DFT results

Co1 Ni3 Pd2 (Amm2), (010) surface plane, 7.5 Å thin film by PBE → ⟨dNN⟩ 2.440 Å, film thickness (nucleus to nucleus) 5.822 Å, minimum interatomic distance 2.338 Å